HSE06 predicts that Sn2Ti6O(111) in Fm-3m (9.5 Å film) (remark: doubtful: it includes the strain energy of another functional's geometry) has a surface energy of 1.70 J/m². MACE-MPA-0+D3(BJ) (machine-learned potential) gives a Ru atom occupying a Tc lattice site in α-TcCl3 (1 in 6) a substitution energy of 1.13 eV. PBEsol gives AgAu2Mn(100) in I-4m2 (4.0 Å film) (remark: doubtful) a density of states within about 0.2 eV of the Fermi level of 0.479 states/eV per atom and a spin polarisation near the Fermi level of -28.44 %. LDA predicts that Cu substituting for Ni in ZrNiSi2 in Cmcm (1 in 8) has a density of states within about 0.4 eV of the Fermi level of 0.282 states/eV per atom.